low quartz (SiO2), (0001) surface, 14.7 Å slab by PBE+D3 -> IP 8.39 eV [experiment: SiO2 (amorphous): ionisation energy 9.4 eV]
orthorhombic TlI, 2D slab, 2L by HSE06@PBE -> computed bandgap 2.90 eV [experiment: bulk TlI (Cmcm): band gap 2.79 eV]
AlGa3N4 (space group No. 156), S on the N site (site 4 of 4), 1-in-16 replacement by GGA-PBEsol -> substitution energy 2.60 eV
Ti2Co2NiSi4 (space group No. 156) by GGA-PBEsol -> a-axis length 3.743 Å, unit-cell parameter c 10.14 Å, density 5.192 g/cm^3, mean nearest-neighbour (NN) spacing 2.335 Å, shortest interatomic distance 2.302 Å
Fe2P-type Pt2Ge (space group No. 189), (10-10) surface, 17.6 Å slab by GGA-PBEsol -> surface energy per unit area 1.60 J/m²
Ge4SnSiN8 (space group No. 6) by GGA-PBEsol -> computed bandgap 1.71 eV
PtSSe (space group P21/m), sheet, 1 layer by GGA-PBE -> electron affinity (EA) 4.22 eV
Ge3Si5 (space group No. 160) by HSE06@PBE -> computed largest spacing between adjacent energy levels near the Fermi level 1.121 eV, computed energy gap between occupied and unoccupied states 1.121 eV